r2SCAN predicts that Ni4MoTi5 (P4/mmm) has a shear modulus of 47.7 GPa, a Young's modulus (Y) of 131 GPa, a Poisson coefficient of 0.37, a density ρ of 6.82 g/cm³, a bulk modulus of elasticity of 167 GPa and a universal elastic anisotropy index of 0.08.
r2SCAN+rVV10 gives NiRhSe4 (P2/m) a real relative permittivity (n² − k²) at 633 nm of -2.9 and an ε″(633 nm) of 22.
r2SCAN+U+rVV10 shifted to the HSE06 gap gives (NH4)2FeF5·H2O (Pbcn) a refractive index in the long-wavelength limit of 1.45, an electronic part of the relative permittivity (εel) of 2.11, a refractive index at 589 nm of 1.47, a long-wavelength refractive-index anisotropy of 0.036, a birefringence at a wavelength of 589 nm of 0.038 and a Vd of 57.
r2SCAN+rVV10 gives RuAg2O2F4 (C2/m) an E_f of -1.28 eV atom⁻¹.
r2SCAN+rVV10 gives Bi2CaBa2 (P-3m1) a valence-band separation Ev1 − Ev2 of 1.03 eV.
r2SCAN predicts that Ir3Mg (Cmmm) has a 5d orbital population per Ir atom (occupied states) of 8.1 and a normalized first moment of the occupied Ir 5d projected density of states about EF of -3.18 eV.
r2SCAN+rVV10 shifted to the HSE06 gap gives C5H8O5Zn (P21/c) a direct absorption onset at α = 1 μm⁻¹ of 6.19 eV, a computed E_onset − Eg of 0.07 eV, a direct absorption onset at α = 10 μm⁻¹ of 6.67 eV, an α_dir(589 nm) of 0.00 per μm and a photovoltaic efficiency limit of a 0.5 μm film from direct optical transitions of 0.0 %.
r2SCAN gives CrNiN2 (I-42d) a reflectance dip wavelength of 620 nm and a reflectance at the dip minimum of 45 %.
r2SCAN predicts that Al2InSc2 (P4/mbm) has an unscreened intraband plasma energy of 2.94 eV, a minimum unscreened plasma energy over polarizations of 2.53 eV, a lowest plasmon energy ħω_pl of 14.03 eV, a solar absorptance at zero transmittance of 42 %, a visible transmittance T_vis at a film thickness of 10 nm of 22 % and a spectral width of the hyperbolic regime of 0.00 eV.
r2SCAN gives Na2GeO3 (Cmc21) an effective mass of electrons along the crystallographic c axis of 0.42 m_e, an electron effective mass along the b axis of 0.44 m_e and a me*[100] of 0.46 m_e.
r2SCAN gives η-carbide-type Co3W3N a magnetic moment of 0.77 μB/atom.
r2SCAN gives MoSc3C3 (Cmcm) a 3d orbital population per Sc atom (occupied states) of 1.7, a 4d orbital population per Mo atom (occupied states) of 5.0, a normalized first moment of the occupied Mo 4d projected density of states about EF of -3.03 eV, a 2p orbital population per C atom (occupied states) of 3.4 and a normalized first moment of the occupied C 2p projected density of states about EF of -2.71 eV.
r2SCAN predicts that SnNi9Cr2 (P4/mmm) has a spectral width of the hyperbolic regime of 0.00 eV and a mean ε2 over 800–2500 nm (interband only, no Drude term) of 53.
r2SCAN gives SnSc4SbN2 (P-6m2) an EFG tensor eigenvalue Vzz for N of 0.13 ×10²¹ V/m², an asymmetry parameter of the electric field gradient at N of 0.00, a magnitude of e²qQ/h at the N site of 0.063 MHz and a max. NQR freq. (N) of 0.047 MHz.
r2SCAN+rVV10 gives InSrCsBr6 (P312) an EFG tensor eigenvalue Vzz for Br of 23.9 ×10²¹ V/m², an asymmetry parameter of the electric field gradient at Br of 0.32, a magnitude of e²qQ/h at the Br site of 178 MHz and a max. NQR freq. (Br) of 90.8 MHz.
r2SCAN predicts that Al3CuY2 (Cm) has a single-crystal elastic constant C11 of 153 GPa, a single-crystal elastic constant C12 of 45.3 GPa, a single-crystal elastic constant C13 of 34.6 GPa, a single-crystal elastic constant C22 of 158 GPa, a single-crystal elastic constant C23 of 55.5 GPa and a single-crystal elastic constant C33 of 154 GPa.